Simulation summary

## RbMn(SO4)2 [C2/m]
r2SCAN+U results
calculated min. direct gap: 1.56 eV